First-principles data

With HSE06+D3(BJ), we obtain for V_N+F near the h-BN/1L-MoS2 interface (1.8 Å into the h-BN from interface 1) (remark: one site in one model; a metastable level; includes a wider rearrangement of the stack; this method missed its lab check) an Et − EV (+2/+1, ML MoS2) of 1.75 eV.
Calculations on an Ag substitutional on Hf in monoclinic hafnia in P21/c (charge +2, spin 1/2, about C1 symmetry, nucleus: O with 1 Ag at 2.02 Å and 2 Hf at 2.16 to 2.22 Å, 2.63 Å from the atom with the most spin) with hybrid DFT (HSE06) yield an isotropic hyperfine interaction with the oxygen-17 nucleus of -7.54 MHz, a ¹⁷O anisotropic HFCC A_aniso (A∥ = A_iso + 2A_aniso) of -7.18 MHz, an e²qQ/h for ¹⁷O of -11.7 MHz, an EFG asymmetry (Vxx − Vyy)/Vzz of 0.37, a ∫(ρ↑ − ρ↓) dV over the atom's Voronoi cell of 0.042 electrons and a s-projected spin magnetization within the atom's PAW sphere of 0.001 electrons.
Calculations on P42/nmc-phase Hf0.25Zr0.75O2 whose cation sites are 3.12% Ca and whose O sites are 1.56% vacant, the vacancies compensating the dopant (fully relaxed, single Zr24Hf7CaO63 SQS) with HSE06 on r²SCAN+rVV10 geometries (remark: not checked against measurements) yield a theoretical E_gap (counting any defect levels) of 5.5 eV.
With HSE06 on r²SCAN geometries, we obtain for a Ga atom (bonded to 4 O; 3.55 Å from the defect) at an O vacancy (charge 0; the missing O was bonded to 3 Ga; nearest metals Ga at 1.4 Å, Ga at 1.7 Å, Ga at 2.3 Å, Ga at 3.3 Å and Ga at 3.4 Å) in amorphous form of Ga2O3 (remark: such values missed their lab check; a learned potential made the glass; includes a lasting rearrangement of the glass) a C_Q(⁷¹Ga) of -17.8 MHz.
With LC-ωPBE-D3(BJ)/SMD//B3LYP-D4 with no outer waters, we obtain for the aqueous conversion of [Ce(C3H2O4)2(H2O)4]⁻ (square antiprismatic, doublet, ligand bound by 4 carboxyl O) to [Ce(C3H2O4)2(H2O)4]⁻ (capped octahedral, doublet, ligand bound by 3 carboxyl O) (ligand, in any protonation state: malonate) (remark: not checked against measurements) a standard Gibbs energy change (ΔG°, 25 °C) of 13.7 kJ/mol.
With PBEsol ΔSCF on r²SCAN geometries, we obtain for the complex formed by a Ta substitutional on W and an interstitial H atom in 2H-tungsten diselenide (2H polytype, at the measured lattice, charge 0, atom: Ta with 1 H at 1.98 Å, 6 Se at 2.55 to 2.59 Å and 2 W at 3.27 Å, part of the defect) (remark: such values missed their lab check, which had only other elements; the frozen core may make Ta's shifts 10 to 20% too large) a Ta 4f BE shift referenced to the tantalum-on-tungsten defect with charge -1 of 0.64 eV.
With hybrid DFT (HSE06), we obtain for Ga+V co-substituted ZrO2 with the tetragonal P42/nmc structure (cation-site fractions: 9.38% Ga, 9.38% V) (fully relaxed, single Zr26Ga3V3O64 SQS) (remark: not checked against measurements; the tetragonal cell is distorted, and is tetragonal only on average) an average high-frequency dielectric constant ε∞ of 4.70.
Calculations on the reaction Ru(tmm)(CO)2* → Ru(CO)2* + tmm* on Al/Ru-terminated RuAl(110) (tmm: trimethylenemethane) with optB88-vdW//rev-vdW-DF2 (remark: the same calculation in rev-vdW-DF2 missed its lab check) yield an activation barrier relative to the adsorbed reactant of 0.46 eV.
With rev-vdW-DF2//r²SCAN+rVV10, we obtain for the reaction Y(CF3COO)2* + CF3COOH(g) → Y(CF3COO)3* + H* (on O) at a top Y atom (originally bonded to 5 O) on adsorbate-free Y2O3(111) (bixbyite) (surface area of 1.94 nm² per cell) (remark: not checked against measurements; a state may be metastable) a reaction energy of the ligand's uptake of -1.98 eV.
With LAK on r²SCAN geometries, we obtain for an In atom (bonded to 5 O; to 6 O without the defect; 2.42 Å from the defect) at an O vacancy (charge +2; the missing O was bonded to 2 In and 2 Zn; nearest metals In at 2.2 Å, Zn at 2.2 Å, In at 2.4 Å, Zn at 2.5 Å and Zn at 3.2 Å) in In-Zn-O in the amorphous phase (In:Zn at. ratio 1:5) (remark: such values missed their lab check, which had only other elements; a learned potential made the glass; the structure isn't a minimum in HSE06) a ¹¹⁵In NMR quadrupolar coupling parameter C_Q of 160 MHz.
With harmonic transition-state theory on optB88-vdW//rev-vdW-DF2, we obtain for the reaction cyclo[CCH(O)CH2CH2CHCHCH2CH2]* + O* → cyclo[CCH(O)CH2CH2CCHCH2CH2]* + OH* on Rh(100) (remark: the same calculation in rev-vdW-DF2 missed its lab check on barriers) a log10 of the site-normalized forward rate constant in s⁻¹ at unit coverages, 200 °C of 1.2, a log10 of the site-normalized forward rate constant in s⁻¹ at unit coverages, 300 °C of 3.3, a log10 of the site-normalized forward rate constant in s⁻¹ at unit coverages, 400 °C of 4.7 and a lg(k_rev/s⁻¹) at 300 °C, site-normalised, unit coverages of 0.7.
With r²SCAN+rVV10, we obtain for the etch step (*O)3Si(OH) + HF(g) + NH3(g) → (*O)3SiF + H2O(g) + NH3(g) (HF replacing OH, with NH3 as the proton's relay) on α-quartz SiO2(10-10) at 7.6 vicinal silanol groups/nm² (simulation cell of 1.31 nm²) (remark: this method missed its lab check on barriers; a higher saddle may lie on the way; the saddle covers only a later part of the step) an E(TS) − E(separated reactants) of -0.69 eV.
Calculations on 2H-WSe2 (space group P63/mmc) with P replacing 2.08% of the Se atoms (6.7×10²⁰ cm⁻³) (bulk layered host at its undoped r2SCAN+rVV10 lattice constants, regularly spaced neutral dopants, without spin-orbit effects) with TASK on r²SCAN+rVV10 geometries (remark: the same calculation in HSE06 missed its lab check; the sampled k-points may miss some valleys) yield a hole optical effective mass (undoped host, same hole concentration, jellium background) of 0.817 mₑ and an unscreened plasma energy of the undoped host at the same hole concentration with a jellium background of 1.06 eV.
Calculations on the gas-phase ion-pair formation e⁻ + SnH(OMe)3 → Sn(OMe)3⁺ + H⁻ + e⁻ with CCSD(T)//ωB97X-D3(BJ) (remark: not checked against measurements) yield a minimum energy thermochemically required for the reaction at 0 K of 9.85 eV.
Calculations on the band of the bend of SiH bonded to two Ge and Si (2 modes per cell) at the reacting site after the step AsH3(g) → AsH2* + H* (at the two atoms of one dimer (bare Si and bare Si)) on 2×1 reconstruction of clean Si0.25Ge0.75(001) (in-plane cell area of 2.5 nm²) with rev-vdW-DF2 (remark: the product may have lower forms) yield an intensity-weighted ⟨ν̃_harm⟩ of 583 1/cm.
Calculations on an O atom (bonded to 1 In and 3 Zn; to 1 In and 2 Zn without the defect; 2.99 Å from the defect) at an O vacancy holding two H (charge +2; as one H on metal and a hydroxyl; the missing O was bonded to 1 Ga and 3 Zn; nearest metals Zn at 1.9 Å, Zn at 2.0 Å, Zn at 2.3 Å, Ga at 3.1 Å and Zn at 3.4 Å) in amorphous In-Ga-Zn-O (In:Ga:Zn = 2:1:3) with DFT (r2SCAN) (remark: not checked against measurements; a learned potential made the glass; without the cell's charged background, about 0.2 eV higher per unit of positive charge; with the core hole its sign may differ) yield an initial-state O 1s binding energy relative to the average for oxygen in the defect-free film of 0.09 eV and an O 1s BE shift (initial state only, same atom, defective minus pristine) of 0.28 eV.
Calculations on a knocked-on gallium atom in gallium nitride in P63mc (one trajectory in a 192-atom wurtzite supercell at 0 K, primary knock-on atom bound to 4 N and given 74 eV of kinetic energy, impulse approx. 3° from [11-20] and 33° from aiming at a bonded neighbour, launch line offset 0.2 Å from the Ga atom 3.2 Å ahead) with HSE06 on r²SCAN geometries (remark: not checked against measurements; the pseudopotentials are a few % off in the closest collision) yield a trajectory maximum of E_pot − E_pot(perfect crystal) of 51.09 eV.
With transition-state theory with Eckart tunneling on ωB97M-V//ωB97X-D3(BJ), we obtain for the gas-phase ligand exchange Ir(acac)(cod) + Al(CH3)2Cl → Ir(cod)Cl + Al(acac)(CH3)2 (acac: acetylacetonate, cod: 1,5-cyclooctadiene) (remark: not checked against measurements; in ωB97M-V at 300 °C it's limited by collisions, so only an upper bound; one step's saddle wasn't found in DFT; overstated, as the saddle lies below the reactants; the pair may be trapped as a complex) a log10 of the bimolecular rate constant in cm³/(molecule·s) at 100 °C (high-pressure limit) of -9.6, a log10 of the bimolecular rate constant in cm³/(molecule·s) at 200 °C (high-pressure limit) of -9.5, a log10 of the bimolecular rate constant in cm³/(molecule·s) at 300 °C (high-pressure limit) of -9.7 and a log10 of the bimolecular rate constant in cm³/(molecule·s) at 400 °C (high-pressure limit) of -10.3.
Calculations on an ordered monolayer of the phosphonic acid C6H6F9O3P (R-PO(OH)2 → RPO3H* + H*, R = 1H,1H,2H,2H-perfluorohexyl, H* on a surface anion) on bare rutile TiO2(110) with rev-vdW-DF2 (remark: not checked against measurements; sensitive to the slab's thickness; a small difference, which magnifies errors) yield a ΔE per added molecule (2.09 → 2.61 molecules/nm², ΔE < 0 favorable) of -2.5 eV.
Calculations on an O atom (bonded to 2 Si at 1.64 to 1.75 Å and 1 Ti at 2.18 Å; 3.3 Å from the defect's centre; 2.1 Å into the amorphous SiO2 from the electrode's outer plane) at F on O's site (2.0 Å into the amorphous SiO2 from the electrode's outer plane) in a stack of TiN(001)/a-SiO2/TiN(001) (+1.7 O/nm²) with r²SCAN ΔSCF (remark: atoms' shifts narrowly missed their lab check; one small model of the interface; the shift's zero is unsure by a few tenths of an eV) yield a ΔBE(O 1s) vs. the defect-free a-SiO2 average at 3–5.5 Å from the metal of -0.03 eV.
Calculations on an O atom (neighbours Ga at 1.80 Å (which has 4 O), In at 2.15 Å (6 O), In at 2.22 Å (6 O); 2.6 Å from the defect) at an O vacancy (charge 0; the missing O was bonded to 1 In, 2 Ga and 1 Zn; nearest metals Ga at 1.8 Å, In at 1.8 Å, Zn at 2.5 Å, Ga at 2.5 Å and Ga at 3.5 Å) in amorphous In-Ga-Zn-O (In:Ga:Zn = 3:2:1) with DFT (r2SCAN) (remark: such values missed their lab check; a learned potential made the glass) yield an electric quadrupole coupling constant C_Q of the O-17 nucleus of 5.44 MHz and an electric-field-gradient (EFG) asymmetry η of 0.84.
With RPBE, we obtain for W occupying a Si site at the coincidence-site-lattice Σ5 (310)[001] symmetric tilt boundary in fluorite CoSi2 (one solute per 0.89 nm² of boundary area) (remark: not checked against measurements; the solute relaxes over 1 Å off that site) an energy of the solute at its most stable segregation site minus that on a substitutional site in bulk CoSi2 of -0.50 eV.
Calculations on Be on Ga's site next to a vacancy of Sb in zinc-blende GaSb in F-43m (charge 0, Cs symmetry) with HSE06 at r²SCAN's lattice yield a mean Be–Sb distance over 3 neighbors of the defect Be atom in a 64-site cell with one k-point of 2.413 angstrom.
With DFT (r2SCAN), we obtain for an In atom (with a share of the trapped electrons; neighbours O at 2.14, 2.15, 2.19 and 2.23 Å; nearest metal In at 2.92 Å; 2.05 Å from the defect) at an O vacancy holding one H (charge -1; as H on metal; the missing O was bonded to 2 In and 2 Ga; nearest metals In at 1.6 Å, In at 2.1 Å, Ga at 2.2 Å, Ga at 2.3 Å and Zn at 3.4 Å) in amorphous In-Ga-Zn-O (In:Ga:Zn = 2:3:1) (remark: not checked against measurements; a learned potential made the glass; metals trap two of the electrons, and in HSE06 such forms are almost never as stable as charge +1; without the cell's charged background, about 0.2 eV higher per unit of positive charge; with the core hole its sign may differ) an initial-state In 1s binding energy relative to the average for indium in the defect-free film of -0.05 eV and an In 1s BE shift (initial state only, same atom, defective minus pristine) of -0.13 eV.